Simulation summary

According to Meep, on r2SCAN+rVV10 with the gap of HSE06, half-Heusler HfIrSb (space group F-43m) (gap: HSE06, wavelength: 262, period: 100, width: 30, height: 150) has a wire-grid extinction ratio at 262 nm of 42.0 dB and a wire-grid transmittance at 262 nm of 45 %.